Simulation summary

Cu(111) on ZrO2(101) (tetragonal zirconia structure); r2SCAN+rVV10; interlayer distance at the interface 1.90 Å
platinum(111) in contact with yttrium phosphate (100); r2SCAN+rVV10; interlayer distance at the interface 2.06 Å
silver(001) in contact with BaO-terminated barium zirconate (001); r2SCAN+rVV10; interlayer distance at the interface 2.70 Å
tantalum(110) in contact with yttrium fluoride (010); r2SCAN+rVV10; interlayer distance at the interface 2.27 Å
copper(001) in contact with bixbyite-structured indium oxide (110); r2SCAN+rVV10; interlayer distance at the interface 1.82 Å
Sb(0001) on NaF(001) (rock salt structure); r2SCAN+rVV10; interlayer distance at the interface 3.55 Å
iron(110) in contact with calcium fluoride (111); r2SCAN+rVV10; interlayer distance at the interface 2.34 Å
silver(001) in contact with strontium oxide (001); r2SCAN+rVV10; interlayer distance at the interface 2.75 Å
cadmium(0001) in contact with zirconium carbide (110); r2SCAN+rVV10; interlayer distance at the interface 2.30 Å
chromium(110) in contact with yttrium oxide (110); r2SCAN+rVV10; interlayer distance at the interface 1.49 Å
gold(001) in contact with lithium phosphate (010); r2SCAN+rVV10; interlayer distance at the interface 2.61 Å
indium(101) in contact with lanthanum oxyorthosilicate (100); r2SCAN+rVV10; interlayer distance at the interface 2.78 Å